DFT results

| compound | space group | case | functional | remark | result |
|---|---|---|---|---|---|
| polar o-ZrO₂ co-doped with cation-site V (6.25%) and anion-site N (3.12%) | - | stress-free, one Zr₃₀V₂O₆₂N₂ SQS, monodomain, 1 = long axis, 3 = polarization direction with fluorite as the nonpolar reference | r²SCAN+rVV10 | not checked against measurements; functionals disagree widely | e33 -1.77 C/m² |
| low-density amorphous InGaZnO₄ (5.53 g/cm³) | - | Zn atom (bonded to 5 O; 3.35 Å from the defect) at an O vacancy with one H 2.2 Å away (charge -1; as H on metal; the missing O was bonded to 2 In and 1 Ga; the metals nearest to the vacant site are In at 1.4 Å, In at 1.9 Å, Ga at 2.9 Å, Zn at 3.0 Å and Ga at 3.1 Å) | r2SCAN | such values missed their lab check; a learned potential made the glass; it may ionize in a larger cell; metals trap two of the electrons, and in HSE06 such forms are almost never as stable as charge +1 | C_Q(⁶⁷Zn) -14.9 MHz; quadrupole asymmetry parameter η 0.36 |
| Si₀.₅Ge₀.₅(100) with each dimer bearing OH at its Si end and H at its Ge end, on alternating sides from dimer to dimer along the row | - | band of the Si-O stretch of OH bonded to Si (2 modes per cell) at the reacting site after the step O-H* + MoO2Cl2 → O-MoO2Cl* + HCl, cell area 1.2 nm² | rev-vdW-DF2 | not checked against measurements; one random arrangement of the alloy; the product may have lower forms | infrared intensity I⊥ (per cell, field perpendicular to the surface plane) 36 km/mol |
| decomposition of adsorbed CCHCC to adsorbed CHC and adsorbed C2 on the Ir(100) surface | - | - | rev-vdW-DF2 | - | length of the breaking C-C bond at the TS 2.11 angstrom; magnitude of the imaginary frequency at the transition state in the rigid-slab approximation 451 cm-1; q_Bader(ads) at the TS -0.91 e; ZPE correction to the forward barrier -0.09 eV |
| ordered Ga₀.₈₇₅Al₀.₁₂₅As | F4̄3m | Moᵢ, chemically ordered alloy | r²SCAN with HSE06 band edges | a lower state may be missing; a further charge may be stable | highest stable charge state 2 e; lowest value of q among the stable charge states 0.00 e |
| the aqueous cleavage of the In-O bond of In(OH)2(H2O)-OZn(OH)(H2O)2 (a cluster model of an oxide of In, Ga, Zn or Sn, such as IGZO or ITO) by HCl | - | 3 further explicit waters, etchant at 1 mol/L, its parts already together, a path on which the metal first binds the new group | ωB97M-V/SMD//B3LYP-D4 | this method missed its lab check; the change with temperature is unreliable; the metal has fewer neighbors than in many solids, so may react far more easily than its film; the metal may hold too few waters; ωB97M-V's barriers on metals are below measured ones; forms with a further bridge, which can be much lower, were left out | free energy of activation ΔG_act (80 °C, max. rise from reactants or any prior minimum) 35.1 kJ/mol; log10 of the pseudo-first-order Eyring rate constant per bond in s⁻¹ at 80 °C and 1 mol/L preassociated etchant 7.7 |
| tantalum nitride (TaN) | P6̄2m | vacancy-assisted Cd migration, replacing tantalum, with a tantalum-site vacancy as its partner | PBEsol on r²SCAN geometries | not checked against measurements; activation energies built on it missed their lab check | activation energy for migration within the (001) plane 4.95 eV; upper bound on the barrier to 3D long-range migration, Em 5.47 eV; maximum saddle-point energy of the dopant-moving jumps, with the lowest dopant–vacancy pair as zero 1.35 eV |
| Si₄₀C₄₄H₆₀ model of a-SiC:H at 42 at% H | - | reaction Si-H + H2S → Si-SH + H2 of one molecule with one Si-H bond, minimum from a search over such bonds | r²SCAN on r²SCAN+rVV10 geometries | the same calculation in r2SCAN+rVV10 missed its lab check on reaction energies; the glass is a bond-switching model | reaction energy ΔE (from the isolated molecule and bare glass, byproduct released as gas, negative if favorable) -0.48 eV |